Simulation summary

monoclinic Zn3CdHg2O6 in Cm by hybrid DFT (HSE06) -> calculated bandgap energy 1.8 eV
monoclinic CaYAgS3 in P2_1/m by DFT (r2SCAN) -> calculated bandgap energy 1.3 eV
tetragonal Sc5RhAu4 in P4/mmm by hybrid DFT (HSE06) -> calculated bandgap energy 0.0 eV
cubic Cr2FeAl in F-43m by DFT (r2SCAN) (remark: doubtful: so small a gap may close between the k-points) -> calculated bandgap energy 0.1 eV
TiMo2S6 in Cm by DFT (LDA) -> calculated bandgap energy 0.0 eV
monoclinic Al2S2Se in C2/m by r²SCAN+D3(BJ) -> calculated bandgap energy 2.5 eV
orthorhombic BaCu2Te2 in Pnma by M05 -> calculated bandgap energy 1.9 eV
monoclinic Li3PTe2Se2 in Pc by DD-r²SCANH -> calculated bandgap energy 2.4 eV
(100) tetragonal CeCoGeH surface in P4/nmm, 9.9 Å thin film by hybrid DFT (HSE06) -> calculated bandgap energy 0.2 eV
rhombohedral InSb2Te4 in R-3m by r²SCAN+D3(BJ) -> calculated bandgap energy 0.0 eV
(110) tetragonal Mg3Pd2In surface in P4/mmm, 4.4 Å thin film by hybrid DFT (HSE06) -> calculated bandgap energy 0.0 eV
Sr2Cu2OSeF2 in P4mm by DFT-PBEsol -> calculated bandgap energy 0.4 eV